Calculated properties

We ran r2SCAN on Pt2Sr13 (space group P-1) and found that its formation energy from the elements is -0.32 eV/atom.

We ran r2SCAN on InIrCa (space group Pnma) and found that its density of states at the Fermi level with spin-orbit coupling is 0.47 per eV per atom.

We ran r2SCAN on Ni2Er7Te2 (space group Imm2) and found that its net magnetic moment excluding 4f moments is 0.43 μB per formula unit, its magnetization excluding 4f moments is 0.018 T and its spin polarization P at EF (%, excl. 4f moments) is 9.

We ran r2SCAN on Al5Co2 (space group P6_3/mmc) and found that its density of states at the Fermi level is 0.12 per eV per atom.

When La3Mg3Co2 (space group C2/m) is calculated with r2SCAN, the magnetic moment is 0.00 Bohr magnetons per atom.

When RhTa4C2 (space group Cmcm) is calculated with r2SCAN, the absorption cross section per unit volume of a small sphere in water from 400 to 700 nm is 14 μm²/μm³ and the absorption cross section per unit volume of a small sphere in water from 700 to 1350 nm is 4.2 μm²/μm³.

When GaCuRhZr (space group F-43m) is calculated with r2SCAN, the Ga 4s orbital occupancy per atom is 1.2, the occupied Ga 4s band center relative to the Fermi level is -7.17 eV, the Ga 4p orbital occupancy per atom is 2.6 and the occupied Ga 4p band center relative to the Fermi level is -3.20 eV.

When V2Au3 (space group P4/nmm) is calculated with r2SCAN, the density of states at the Fermi level with spin-orbit coupling is 0.50 per eV per atom.